Computed values

r2SCAN ΔSCF on r2SCAN+rVV10 geometries predicts that an O atom (bonded to C and Hf, and to Si of the surface) of intact adsorbed Hf(OMe)4 on am-SiO2 with a surface F concentration of 4.1 at./nm² (adsorbate coverage of 0.69 per nm²) (remark: not checked against measurements; one small patch, and a learned potential made the glass; the surface is metastable, as it has a lower form; at best metastable, as a reacted form is lower) has an O 1s core-level shift (CLS) from the O with bonded neighbors C and Hf in an isolated Hf(OMe)4 molecule of 2.13 eV, an initial-state part of the O 1s shift (relative to O bonded to C and Hf in gaseous Hf(OMe)4) of 2.63 eV and a final-state (screening) part of the O 1s shift (relative to O bonded to C and Hf in gaseous Hf(OMe)4) of -0.50 eV.
HSE06 ΔSCF on r2SCAN geometries gives Si on La's site next to Sr on La's site in hexagonal La2O3 (P-3m1) (charge -2, atom: O with 1 Si at 1.71 Å, 2 La at 2.50 to 2.57 Å and 1 Sr at 2.75 Å, 1.7 Å from the defect) (remark: such values missed their lab check) an oxygen 1s core-electron binding energy minus its value at the same site in the defect-free lattice of 0.45 eV and an O 1s core-level shift with respect to the site-averaged pristine bulk value of 0.58 eV.
r2SCAN ΔSCF predicts that an O atom (neighbours Ga at 1.89 Å (which has 4 O), Zn at 2.02 Å (4 O), Zn at 2.04 Å (4 O), In at 2.13 Å (5 O); 2.64 Å from the defect) at an O vacancy (charge +2; the missing O was bonded to 2 In and 2 Ga; nearest metals Ga at 2.2 Å, In at 2.4 Å, In at 2.5 Å, Ga at 3.0 Å and Ga at 3.3 Å) in amorphous In-Ga-Zn oxide (In:Ga:Zn = 2:3:1) (remark: not checked against measurements; a learned potential made the glass; without the cell's charged background, about 0.2 eV higher per unit of positive charge) has an O 1s core-level binding energy shift relative to the O average in the defect-free film of 1.07 eV.